Simulation summary

## Sr4Ca2Pt3Li3 (space group P1)
HSE06 results
calculated band gap: 0.00 eV

## wadsleyite (Mg2SiO4) (space group Imma), Mn substituting for Mg (site 1 of 3), 1 in 8
PBEsol results
net spin moment of the cell: 5 μB
largest spin moment on one atom: 4.202 μB

## GaNiCoSc (space group F-43m)
PBEsol+DMFT results
largest lasting moment of a d shell in the paramagnet: 0.494 μB
largest instantaneous moment of a d shell: 1.465 μB

## HgCu2SiSe4 (space group Pmn21), tellurium substituting for mercury, sublattice concentration 1/4
N12 results
remark: doubtful: it includes the strain energy of another functional's geometry
substitution energy: 1.66 eV

## Ti4Mo4C3N5 (space group P3m1), W substituting for Mo (site 2 of 4), 8.33% W
HSE06 results
density of states within about 0.4 eV of the Fermi level: 0.360 states/eV per atom

## Y4BSe3 (space group Cmmm)
r2SCAN results
calculated band gap: 0.00 eV

## Cd3Zn2Se2Te3 (space group Imm2), (100) surface, 8.7 Å film
HSE06 results
electron affinity: 3.64 eV

## MgSc3Pd12 (space group P4/mmm), neutral Pd vacancy (site 2 of 5), 32-atom cell
r2SCAN results
density of states within about 0.4 eV of the Fermi level: 0.664 states/eV per atom

## NiCo4 (space group I4/m), (110) surface plane, 3.9 Å slab
PBEsol+SOC results
density of states within about 0.2 eV of the Fermi level: 1.261 states/eV per atom
largest spin moment on one atom: 1.914 μB
largest orbital moment on one atom, in size: 0.100 μB

## Cu4TeSe5 (space group Pmmn), neutral Te vacancy, 40-atom cell
PBEsol results
density of states within about 0.4 eV of the Fermi level: 0.516 states/eV per atom

## GaNiMgSr (space group R3m), (11-20) surface plane, 4.2 Å slab
HSE06 results
work function: 3.19 eV

## Sn3Pb3SeTe5 (space group P2/m), indium substituting for lead (next to 6 Te), sublattice concentration 1/6
HSE06 results
calculated gap between filled and empty levels: 0.000 eV

## Sc3As2S (space group Immm)
mBEEF results
remark: doubtful: it includes the strain energy of another functional's geometry
formation energy: -1.70 eV/atom

## Bi2SrS4 (space group Cmcm), arsenic substituting for sulfur (next to 4 Bi), 12.5% As substitution
r2SCAN results
net spin moment of the cell: 1 μB
largest spin moment on one atom: 0.597 μB

## Nb2Ba2O7 (space group C2/m), (110) surface plane, 18.6 Å slab
PBEsol results
surface energy: 0.44 J/m2

## SnCdK2S4 (space group C2), (100) surface plane, 14.2 Å slab
mBEEF results
electron affinity: 3.74 eV

## CrCuGeS4 (space group C2/m)
SCAN+rVV10 results
largest spin moment on one atom: 2.816 μB

## Co5Ir4 (space group I4/mmm)
LDA results
magnetic moment: 0.60 μB/atom

## V2Nb2Ta3N7 (space group P3m1), tin substituting for niobium (site 1 of 2), 12.5% Sn substitution
HSE06 results
calculated gap between filled and empty levels: 0.000 eV

## SnNiRhLaSb (space group Cmme), bismuth substituting for antimony, sublattice concentration 1/6
rev-vdW-DF2 results
density of states within about 0.4 eV of the Fermi level: 0.590 states/eV per atom

## Mn7Fe (space group Fm-3m)
PBEsol results
density of states within about 0.4 eV of the Fermi level: 1.404 states/eV per atom
spin polarisation near the Fermi level: -4.98 %
largest spin moment on one atom: 1.145 μB

## stibnite Sb2S3 (space group Pnma), As substituting for S (2-fold site), 1 in 24
HSE06+D3 results
calculated widest gap near the Fermi level: 0.887 eV
calculated gap between filled and empty levels: 0.887 eV
net spin moment of the cell: 1 μB
largest spin moment on one atom: 0.353 μB
observed: undoped Sb2S3 (orthorhombic, Pnma): band gap = 1.72 eV (298 K, direct)

## Al3TaLaSr3O12 (space group Amm2), gallium substituting for aluminum (site 2 of 2), sublattice concentration 1/6
TM results
density of states within about 0.4 eV of the Fermi level: 0.432 states/eV per atom

## YCa6Se8 (space group I4/mmm), tantalum substituting for calcium, sublattice concentration 1/12
PBEsol results
substitution energy: 2.03 eV